Calculated properties

TASK predicts that B on Si's site with added H near the interface of amorphous SiO2 on amorphous InGaZnO4 (model 2) (z = 3.0 Å into amorphous SiO2, with z = 0 at interface 1) (remark: one site in one model; shallow levels aren't counted) has a thermodynamically stable charge state for all Fermi levels in the gap of amorphous InGaZnO4 of 0.00 e.